Simulation summary

Mg_2/GaN(10-10) (clean surface), lowest form found, unreacted with the surface; HSE06+D3(BJ)//r²SCAN+rVV10 (remark: the same calculation in r2SCAN+rVV10 missed its lab check; the intact adatom is only metastable); binding energy per atom against isolated adatoms (positive if bound): -0.04 eV; energy to detach one atom as an isolated adatom: -0.08 eV
indium gallium oxide (amorphous, 1 In per 2 Ga), Ga atom (neighbours O at 1.84, 1.86, 1.86 and 1.89 Å; nearest metal Ga at 3.22 Å; 2.24 Å from the defect) at interstitial H (charge +1; as a hydroxyl; nearest metals Ga at 2.2 Å, Ga at 2.4 Å, Ga at 2.5 Å, In at 2.9 Å and Ga at 3.3 Å); r2SCAN meta-GGA (remark: such values missed their lab check; a learned potential made the glass); quadrupole coupling C_Q of ⁷¹Ga: 17.2 MHz; field-gradient asymmetry η: 0.22
Ti2AlN in P63/mmc, Bi on N's site; PBEsol on r²SCAN geometries (remark: not checked against measurements); solution energy (against bulk Bi and N2): 11.54 eV
near-interface V_O, SiO2 on Si-strained Si0.5Ge0.5(001), 0.9 Å into the Si0.5Ge0.5 from interface 1, total charge 0, reaction: among the atoms of Si-Si + NH3, a step that breaks N-H and forms Si-H; r²SCAN + transition-state theory with a kT/h prefactor (remark: one path at one site in one model; a more direct path may be much lower; not checked against measurements); log10 of the zero-point-corrected forward rate per second (at 125 °C): 10.1; log10 of the zero-point-corrected forward rate per second (at 400 °C): 11.5; log10 of the zero-point-corrected reverse rate per second (at 125 °C): 2.9; log10 of the zero-point-corrected reverse rate per second (at 400 °C): 7.2
Si2N2O in Cmc2_1, B(Si)–N(O) center, charge 0, spin 1, about C1 symmetry, nucleus: N with 1 B at 1.56 Å and 2 Si at 1.73 Å, 2.45 Å from the atom with the most spin; HSE06 hybrid DFT; isotropic ¹⁴N hyperfine coupling a: 8.47 MHz; axial ¹⁴N hyperfine coupling b (A∥ = a + 2b): 3.28 MHz; quadrupole coupling eQVzz/h of ¹⁴N: -2.01 MHz; field-gradient asymmetry η: 0.46; net spin on the atom (in its Voronoi cell): 0.117 electrons; net s spin on the atom (in its PAW sphere): 0.007 electrons
the aqueous cleavage of the Ge-Ge bond of Ge(OH)2F-GeH3 (a cluster model of germanium) by OH⁻, 3 further explicit waters, etchant at 1 mol/L, associative path; ωB97M-V/SMD//B3LYP-D4 (remark: this method missed its lab check; ωB97M-V's barriers for Ge and SiGe are far above those from measured etch rates); Gibbs energy barrier at 25 °C (largest rise from the reactants or any minimum reached first): 89.7 kJ/mol; log10 of the Eyring rate per bond in s⁻¹ (25 °C, 1 mol/L of etchant): -2.9; log10 of the second-order Eyring rate constant per bond in L mol⁻¹ s⁻¹ (25 °C, dilute limit): 0.2
the reaction RuCp2* → Ru(cyclo[CCHCHCHCH])(Cp)* + H* on Ru(10-15) precovered with 8.9 O per nm², 1.69 nm² cell; optB88-vdW//rev-vdW-DF2 (remark: the same calculation in rev-vdW-DF2 missed its lab check on clean surfaces' barriers; the layer has a lower arrangement that the search missed; the layer rearranges into a higher form than its reference, and a lower one may exist; the search may have missed a lower arrangement of the layer); energy of the transition state relative to the gas-phase reactant: -1.32 eV
BN in F-43m, point defect Fe(B), charge 0, spin 5/2, about Td symmetry, nucleus: B with 4 N at 1.53 to 1.58 Å, 2.61 Å from the atom with the most spin, mean of 12 alike; PBEsol on HSE06 geometries; isotropic ¹¹B hyperfine coupling a: 2.20 MHz; axial ¹¹B hyperfine coupling b (A∥ = a + 2b): 1.25 MHz; quadrupole coupling eQVzz/h of ¹¹B: 0.23 MHz; net spin on the atom (in its Voronoi cell): 0.018 electrons